When Hf4AlN3 [P6_3/mmc] is calculated with DFT-LDA, the density of states within about 0.4 eV of the Fermi level is 0.228 states/eV per atom. When Y3C2Br [P-3m1] ((0001)-plane biaxial strain: -0.75%) is calculated with PET-OMat-S (machine-learned potential) (remark: without LO-TO splitting), the highest zone-center phonon frequency is 521 cm⁻¹. When K2TaBiO6 [Fm-3m] (using the K2TaNbO6 cell parameters) is calculated with DFT (PBEsol) (remark: doubtful: two programs disagree under PBEsol), the lowest optical phonon at the zone centre (negative if imaginary) is -49.78 cm⁻¹. When Ta2NbWCo12 [I4/mmm] ((001)-plane biaxial strain: +0.8%) is calculated with DFT (PBEsol), the lattice constant a is 7.228 Å, the lattice constant c is 7.113 Å, the density is 12.03 g/cm³, the mean distance to the nearest neighbour is 2.519 Å, the shortest distance from Ta to its first shell of neighbours is 2.540 Å and the longest distance from Ta to its first shell of neighbours is 2.557 Å.